DFT results

[r2SCAN+D4] Pt3Bi4 (P-3m1): formation energy = -0.24 eV/atom